First-principles data

Cr3Si-type SnMo3, tin-site yttrium, 1 in 8
functional: HSE12s
DOS within ~0.4 eV of E_F: 0.468 states/eV per atom

La8As4PSe3 (R-3m, rhombohedral), lanthanum-site potassium (next to 3 As and 3 Se), 1 in 16
functional: PET-OMAD-S (machine-learned potential)
substitutional energy: 1.37 eV

VMg2I6 (P-31m, trigonal), two-dimensional structure, 1 layer
functional: r²SCAN+D3(BJ)
E_f: -1.28 eV atom⁻¹

ZrHf3O (P1, triclinic), oxygen-site phosphorus (next to 5 Hf and 1 Zr), 1 in 6
functional: DFT (LDA)
remark: doubtful: it includes the strain energy of another functional's geometry
substitutional energy: 5.03 eV

Y3CuAl3Si2 (P-62m)
functional: PET-OMAD-S (machine-learned potential)
softest optical mode frequency at q = 0 (negative if unstable): 125.8 cm^-1

TiHf2GeO8 (Pmmm, orthorhombic), neutral missing hafnium atom (site 1 of 2), 36-atom cell, from the pure elements
functional: r²SCAN+D3(BJ)
formation energy: 17.25 eV

Pt2La2SiGe3 (Amm2, orthorhombic)
functional: DFT (r2SCAN)
average nearest-neighbor distance around Si (CN = 3): 2.463 angstrom

FeLaBaO4 (100) surface (I4mm, tetragonal), 3.8 Å film
functional: DFT (r2SCAN)
magnetic moment per atom: 0.71 μB/atom

CoLiNa2H6 (11-20) surface (P-3m1, trigonal), 5.0 Å film
functional: HISS
IP: 6.28 eV

NiAuSb (110) surface (F-43m, cubic), 4.2 Å film
functional: HISS+SOC
calculated band-gap energy: 0.00 eV

Y3AlO6 (R-3), neutral Li interstitial, 40-atom cell
functional: DFT (r2SCAN)
remark: doubtful
total spin magnetic moment of the cell: 0.407 μ_B
maximum local spin moment: 0.014 μ_B

Al3Cu2Ag3 (P3m1, trigonal), neutral aluminum-on-copper antisite (next to 3 Ag and 9 Cu), 32-atom cell
functional: DFT (r2SCAN)
DOS within ~0.4 eV of E_F: 0.290 states/eV per atom

Cu4Tl3NaTe2O12 (C2/m, monoclinic), thallium-site zinc (site 2 of 2), 1 in 6
functional: DFT (r2SCAN)
remark: not the ground state
total spin magnetic moment of the cell: 7 μ_B
maximum local spin moment: 0.631 μ_B

Ag6Au2Mn (001) surface (C2/m, monoclinic), 12.1 Å film
functional: hybrid DFT (HSE06)
WF: 4.19 eV

MoWNbTa (110) surface (F-43m, cubic), 4.5 Å film
functional: DFT (r2SCAN)
surface energy: 2.93 J/m^2

LiBaOH (P4/nmm), neutral O vacancy, 32-atom cell, from the pure elements
functional: hybrid DFT (HSE06)
remark: doubtful: it includes the strain energy of another functional's geometry
formation energy: 6.48 eV

Ni8SnAs2 (P-1), (001) surface, 12.0 Å film
functional: r²SCAN+rVV10
DOS within ~0.2 eV of E_F: 0.746 states/eV per atom

PdCu4O8 (F-43m, cubic)
functional: WC
magnetic moment per atom: 0.00 μB/atom

LiSc2RuO6 (P21/c), neutral Li-on-Ru antisite, 40-atom cell
functional: vdW-DF2
remark: not the ground state
total spin magnetic moment of the cell: 5 μ_B
maximum local spin moment: 1.246 μ_B

CsCl-type UAs
functional: hybrid DFT (HSE06)
DOS within ~0.2 eV of E_F: 0.484 states/eV per atom
electron spin polarization in an energy window around E_F: 71.55 %
maximum local spin moment: 2.432 μ_B
measured: UAs (phase not stated): ordered moment 1.89 μB (for U, 78 K, neutron diffraction)

tetragonal TcCsO4 (001) surface, 3.5 Å film
functional: DFT-PBEsol
E_vac − E_CBM: 3.51 eV

Zn5Ag4, (100)-oriented slab, about 8 Å thick ({110} on the underlying cubic axes), with Au for the outermost Ag
functional: hybrid DFT (HSE06)
DOS within ~0.2 eV of E_F: 0.287 states/eV per atom

Ga6N5Sb (Pm, monoclinic), neutral missing nitrogen atom (site 5 of 5), 24-atom cell
functional: r²SCAN+SOC
DOS within ~0.4 eV of E_F: 0.084 states/eV per atom

ordered MgZr0.5Ti0.5 (110) surface (P4mm, tetragonal), 10.5 Å film
functional: DFT (LDA)
remark: doubtful: it includes the strain energy of another functional's geometry
surface energy: 1.42 J/m^2